Simulation summary

We ran HSE06 hybrid DFT on the (10-10) surface of Na2ThF6 in P-62m (5.2 Å film) and found that its EA is 0.97 eV.
When Ni3Sn2S2 in R-3m, no. 166 is calculated with RPBE (remark: doubtful), the density of states within about 0.4 eV of the Fermi energy is 0.517 states/eV per atom.
We ran PBE+D3 on a (111)-oriented fcc copper surface (10.3 Å thick) and found that its density of states within about 0.2 eV of the Fermi energy is 0.305 states/eV per atom.
When a (11-20)-oriented PdNi surface in R-3m, no. 166 (8.0 Å thick) is calculated with DFT (PBEsol), the mean nearest-neighbour distance is 2.488 Å, the slab thickness d between the centres of the outermost atoms is 6.722 Å and the smallest interatomic separation is 2.400 Å.